Calculated properties

According to r2SCAN meta-GGA, Lu2 Ru1 Sn2 (space group Pbam) has a D_calc of 10.11 g/cc, an E_compound − E_competing phases of 77 meV/atom, an energy of cohesion of 4.89 eV per atom and a N(EF) of 0.41 per eV per atom. At the r2SCAN meta-GGA level, Sc4TiCo5 (space group P4/mmm) shows a D_calc of 5.78 g/cc, an E_compound − E_competing phases of 6 meV/atom, an energy of cohesion of 4.76 eV per atom and a N(EF) of 0.35 per eV per atom.